Crystal, Space group, Functional, Result
TaTiCu₆S₈, "P-4m2, tetragonal", r2SCAN meta-GGA, states at the Fermi level 0.64 per eV per atom
ScMg2Ag, F-43m, r2SCAN meta-GGA, nearest neighbours (Mg–Mg) 2.96 Å; nearest neighbours (Sc–Ag) 2.96 Å; nearest neighbours (Sc–Mg) 2.96 Å
Cs2LiYBr6, Fm-3m, r2SCAN+rVV10, mean Bader basin volume (Cs) 38.6 Å³; mean Bader basin volume (Li) 3.9 Å³; mean Bader basin volume (Y) 14.4 Å³; mean Bader basin volume (Br) 39.0 Å³
Ni₄B₂S₆O₂₅, "P-3, trigonal", HSE06 hybrid DFT, computed least direct gap 5.72 eV
Nb₃LaSr₃O₁₂, "R3, rhombohedral", r2SCAN meta-GGA, hole mass (in the ab plane) 3.9 m_e; hole mass (along c) 5.3 m_e
CrDy₆Si₂S₁₄, "P1, triclinic", r2SCAN meta-GGA, "electrons per atom (filled shells, Dy 5d) 1.8; electrons per atom (filled shells, Cr 3d) 4.8; band centre from the valence band top (filled shells, Cr 3d) -2.43 eV; electrons per atom (filled shells, Si 3p) 2.2; electrons per atom (filled shells, S 3p) 4.7; band centre from the valence band top (filled shells, S 3p) -4.16 eV"
AuFr₂Cl₅, "I4mm, tetragonal", HSE06 hybrid DFT, computed least direct gap 2.07 eV; computed band gap with spin-orbit coupling 1.78 eV; computed least direct gap with spin-orbit coupling 2.10 eV
Sc2MgZn, P4/mmm, r2SCAN meta-GGA, interband ε2 (0.5 eV) 62; interband ε2 (0.75 eV) 32; interband ε2 (1 eV) 41; interband ε2 (1.25 eV) 26; interband ε2 (1.5 eV) 22; interband ε2 (2 eV) 15